formula; symmetry; system; method; remark; result
ZnHgS2; P3m1; -; DFT (PBEsol); -; volume 22.2 Å³/atom
GaSe; -; sheet, two layers, turned 180°, Se over a hollow; PET-OMAD-S+D3(BJ) (machine-learned potential); -; binding energy per unit area between the two layers 0.478 J m⁻²
AuAg; P4/nmm; m/n superlattice, m = 2, n = 2; PET-OMAD-S (machine-learned potential); -; volume 16.8 Å³/atom
VTe2 (vanadium ditelluride); -; 2D slab; PBE+D3(BJ); -; workfunction 4.49 eV
K2SeBr3Cl3; R3m; m/n superlattice, m = 1, n = 1; DFT (r2SCAN); -; "calculated density 3.132 g cm⁻³; average nearest-neighbor distance 2.726 Å; length of lattice vector a 7.250 Å; cell length c 17.59 Å; mean nearest-neighbour (NN) separation for bromine 2.556 Å; mean nearest-neighbour (NN) separation for chlorine 2.429 Å"
AlGaAsP; Pmm2; m/n superlattice, m = 1, n = 1; GFN1-xTB (tight binding); -; volume 22.2 Å³/atom
GaInSe2; -; 2D slab, parallel bilayer, Se-on-Ga stacking; PBE+D3(BJ); -; binding energy per unit area between the two layers 0.295 J m⁻²
NiCoGeSi; Pm; -; DFT (PBEsol); -; avg. distance from Co to its 10 NNs 2.490 Å
CdF2 (cadmium fluoride); -; 2D slab, bilayer, one layer rotated by 180°, F directly above Cd; HSEsol; -; computed band gap Eg 5.22 eV
VSSe; -; 2D slab, two monolayers stacked with a 180° twist, selenium above selenium; PBE+D3(BJ); doubtful; workfunction 5.49 eV
SnS2 (tin disulfide); -; 2D slab, bilayer, 0° twist, S atop S; HSEsol; -; computed band gap Eg 2.24 eV
NbNBr; -; 2D slab; DFT-LDA; -; density of states within about 0.2 eV of the Fermi energy 1.320 states/eV per atom